Q: What does harmonic transition-state theory on r²SCAN+rVV10//rev-vdW-DF2 give for the reaction Ru(acac)2(CO)* → Ru(acac)2* + CO* on Ru(0001) (acac: acetylacetonate) (remark: the same calculation in rev-vdW-DF2 missed its lab check on barriers)?
A: The log₁₀ of the forward rate constant k_f (s⁻¹) at 200 °C is 6.6, the log₁₀ of the forward rate constant k_f (s⁻¹) at 300 °C is 7.8, the log₁₀ of the forward rate constant k_f (s⁻¹) at 400 °C is 8.6 and the common logarithm of the rate constant of the back reaction in s⁻¹ per site, at 300 °C and unit coverages is 8.2.